CoRuAlSi (F-43m) was studied in DFT (r2SCAN), where its shear modulus equals 102 GPa and its Young's modulus equals 268 GPa.
GdAg9Au17 (Imm2) was studied in DFT (r2SCAN), where its shear modulus equals 21 GPa and its Young's modulus equals 59 GPa.
La15AgCu16O48 (I4/mmm) was studied in r2SCAN+U, where its shear modulus equals 73 GPa and its Young's modulus equals 191 GPa.
Ba3Ge4Te (I4/mcm) was studied in r2SCAN+rVV10, where its shear modulus equals 18 GPa and its Young's modulus equals 45 GPa.
MnGa2 (P-1) was studied in DFT (r2SCAN), where its shear modulus equals 26 GPa and its Young's modulus equals 71 GPa.
Within DFT (r2SCAN), Sr8Hf3Ge5O24 (Pm-3m) is found to have a shear modulus of 119 GPa and a Young's modulus of 295 GPa.
Ga2Te3 (P61) was studied in r2SCAN+rVV10, where its shear modulus equals 19 GPa and its Young's modulus equals 48 GPa.
Within r2SCAN+rVV10, KLiPt3Zn2Ga3 (P4/nmm) is found to have a shear modulus of 19 GPa and a Young's modulus of 51 GPa.
Within DFT (r2SCAN), La4Co3Si3 (Amm2) is found to have a shear modulus of 28 GPa and a Young's modulus of 70 GPa.
Within r2SCAN+rVV10, DyAl3C3 (Pbca) is found to have a shear modulus of 149 GPa and a Young's modulus of 346 GPa.
CuTcO4 (R-3) was studied in r2SCAN+U+rVV10, where its shear modulus equals 6 GPa and its Young's modulus equals 15 GPa.
GaAl2N3 (P61) was studied in DFT (r2SCAN), where its shear modulus equals 126 GPa and its Young's modulus equals 314 GPa.
Zr16Au17In15 (I-43m) was studied in DFT (r2SCAN), where its shear modulus equals 41 GPa and its Young's modulus equals 109 GPa.
Ni6BiSb5 (P-62m) was studied in DFT (r2SCAN), where its shear modulus equals 57 GPa and its Young's modulus equals 148 GPa.
Within DFT (r2SCAN), La2O3 (P21/m) is found to have a shear modulus of 22 GPa and a Young's modulus of 59 GPa.
Within DFT (r2SCAN), ErNiSn (P63mc) is found to have a shear modulus of 46 GPa and a Young's modulus of 119 GPa.